First-principles data

| compound | space group | theory | remark | Pugh's ratio B/G | longitudinal sound velocity [km/s] | S-wave velocity VS [km/s] | mean acoustic wave velocity [km/s] | T_Debye [K] | minimum lattice thermal conductivity κ_min [W/(m K)] |
|---|---|---|---|---|---|---|---|---|---|
| schafarzikite-type MgSb2O4 | - | DFT-r2SCAN | - | 2.35 | 4.19 | 2.18 | 2.44 | 292 | 0.77 |
| monoclinic C16H24Cl4CuN2 | #5 | r2SCAN+rVV10 | - | 2.48 | 3.34 | 1.71 | 1.92 | 262 | 0.79 |
| triclinic C11H15N5S | #2 | r2SCAN+rVV10 | - | 2.48 | 4.02 | 2.06 | 2.30 | 329 | 1.0 |
| Au2Sb | Cmcm | DFT-r2SCAN | metallic, and in good metals electrons carry most of the heat | 6.28 | 3.06 | 1.11 | 1.26 | 136 | 0.39 |